WC gives Zn3Hf (No. 139) a density of states within about 0.2 eV of the Fermi level of 0.324 states/eV per atom.
DFT-PBEsol gives wurtzite CdS (P63mc) (remark: doubtful) a mean electronic relative permittivity of 6.300 and a long-wavelength refractive index (mean over directions) of 2.510. When it is measured, the electronic permittivity is 5.4 (wurtzite) and the refractive index is 2.506 (greenockite, at 589 nm).
DFT (LDA) gives Sn2GePb (No. 25) (remark: doubtful: it includes the strain energy of another functional's geometry) a formation energy of 0.14 eV/atom.
rSCAN gives ordered PbS0.25Se0.75 (No. 25) (remark: doubtful) a hole mass (harmonic mean over directions) of 0.133 m_e.
DFT-PBE gives Al2ScLaO6 (No. 14) a lowest optical phonon at the zone centre (negative if imaginary) of -111.8 cm⁻¹.
PET-OMat-S (machine-learned potential) predicts that Ru2Si (P63/mmc) has a volume of 13.4 Å³/atom.
DFT-PBE gives a 2D slab of CrI3 a largest spin moment on one atom of 2.996 μB.
DFT-PBEsol predicts that a 2D slab of ReMo2NbS8 (+2% biaxial strain in its plane) has an ionization energy of 5.57 eV.
PET-OMat-S (machine-learned potential) predicts that TlGaAs2 (P4/mmm) has an elastic constant C11 of 71.50 GPa, an elastic constant C12 of 71.86 GPa, an elastic constant C13 of 21.68 GPa, an elastic constant C33 of 96.41 GPa and an elastic constant C44 of 4.63 GPa.
DFT-r2SCAN predicts that Th2Si (No. 140) has a volume of 27.3 Å³/atom.
PW91 predicts that a 2D slab of SrBrI has a theoretical band gap of 4.68 eV.
PET-OMAD-S (machine-learned potential) predicts that AlGaYN3 (No. 4) (+0.8% uniaxial strain along [010]) has an energy relative to the unstrained cell of 0.484 meV/atom and a uniaxial stress, positive in tension of 1.502 GPa.